First-principles data

an extra Li atom in methyl-doped organosilicate glass (SiCOH) at one CH3 to three Si (for q = +1, averaged over cells with only the lowest-energy site of each counted) was studied in r2SCAN (remark: this method missed its lab check; the glass is a bond-switching model), where its distance from Li to its nearest atom equals 1.96 Å.